rev-vdW-DF2 gives the band of the antisymmetric deformation of CH3 bonded to C (mixed with the bend of CH bonded to two C and Ru; 2 modes per cell) at the reacting site after the step Ru(EtCp)2 → C14H17Ru* + H* (Ru(EtCp)2 dissociates at a C-H bond of an ethyl's CH3) on bare Ir(111) (1.0 nm² cell) (remark: not checked against measurements; the product may have lower forms) an infrared intensity (per cell, field normal to the surface) of 1.1 km/mol.

r2SCAN meta-GGA gives an ordered alloy with niobium at a site fraction x = 1/16 on the tungsten sublattice of wolfram (Im-3m, #229) (W₁₅Nb cell in Pm-3m, no net charge) (remark: good to about 1 Å³) a volume change per Nb atom (from the pure host) of 1.7 Å³.

harmonic transition-state theory on r2SCAN+rVV10//rev-vdW-DF2 predicts that the reaction Al(dmap)I* → Al(dmap)* + I* on Al-terminated Ni2Al3(10-11) (dmap: 1-dimethylamino-2-propoxide) (remark: the same calculation in rev-vdW-DF2 missed its lab check on barriers) has a log10 of the forward rate constant in s⁻¹ (200 °C) of 9.5, a log10 of the forward rate constant in s⁻¹ (300 °C) of 10.1, a log10 of the forward rate constant in s⁻¹ (400 °C) of 10.5 and a log10 of the backward rate constant in s⁻¹ (300 °C, per site at unit coverages) of 9.0.

HSE06 on r2SCAN geometries predicts that an O atom (bonded to 3 Ga and 1 Zn; 3.45 Å from the defect) at an O vacancy with one H 2.4 Å away (charge -1; as H on metal; the missing O was bonded to 3 Ga; the metals nearest to the vacant site are Ga at 1.4 Å, Zn at 2.0 Å, Ga at 2.3 Å, Zn at 3.0 Å and Ga at 3.2 Å) in amorphous InGaZnO_x (In/Ga/Zn molar ratio 1/2/1) (remark: such values missed their lab check; a learned potential made the glass; metals trap two of the electrons, and in HSE06 such forms are almost never as stable as charge +1; the sign means little, as η is near 1) has a quadrupole coupling C_Q of ¹⁷O of -2.28 MHz.